[r2SCAN meta-GGA] tetragonal HfTaC2 [P4/mmm], m/n superlattice, m = 1, n = 1: K_0 = 292 GPa
[PET-OMAD-S (machine-learned potential)] half-Heusler ScNiSb [F-43m]: K_0 = 108 GPa
[GGA-PBEsol] ZnSiN2 [R-3m], -3% uniaxial strain along [1-100]: K_0 = 267 GPa
[GGA-PBEsol] Sr2PBr [R-3m]: K_0 = 33 GPa
[GGA-PBEsol] cubic ordered PbTe0.25Se0.75 [Pm-3m]: K_0 = 51 GPa
[GGA-PBEsol] CaCd2As2 [P-3m1]: K_0 = 56 GPa
[PET-OMAD-S (machine-learned potential)] body-centered cubic Ta: K_0 = 177 GPa; vs lab value: bulk modulus 200 GPa (bcc)
[GGA-PBEsol] CrMo [Pm-3m]: K_0 = 279 GPa